Computed values

| Compound | Space group | System | Method | Result |
|---|---|---|---|---|
| Rh8Si3Zn | #6 | spin-orbit: if heavy | r²SCAN | phonon-limited resistivity at 300 K along the best direction in r2SCAN, with any correction for spin-orbit coupling 49.26 μΩ cm; ratio of the highest to the lowest resistivity by direction in r2SCAN, with any correction for spin-orbit coupling 1.26; phonon-limited resistivity at 77 K by Ziman's formula in r2SCAN, with any correction for spin-orbit coupling 8.30 μΩ cm; rise of the phonon-limited resistivity with temperature at 300 K in r2SCAN, with any correction for spin-orbit coupling 0.367 % per K; Drude lifetime of the electrons at 300 K in r2SCAN, with any correction for spin-orbit coupling 11.1 fs; plasma energy in r2SCAN, with any correction for spin-orbit coupling 2.82 eV |
| AlCa3Pd3 | #63 | spin-orbit: if heavy | r²SCAN | phonon-limited resistivity at 300 K along the best direction in r2SCAN, with any correction for spin-orbit coupling 13.70 μΩ cm; ratio of the highest to the lowest resistivity by direction in r2SCAN, with any correction for spin-orbit coupling 3.25; phonon-limited resistivity at 77 K by Ziman's formula in r2SCAN, with any correction for spin-orbit coupling 3.99 μΩ cm; rise of the phonon-limited resistivity with temperature at 300 K in r2SCAN, with any correction for spin-orbit coupling 0.356 % per K; Drude lifetime of the electrons at 300 K 16.9 fs; plasma energy in r2SCAN 3.58 eV |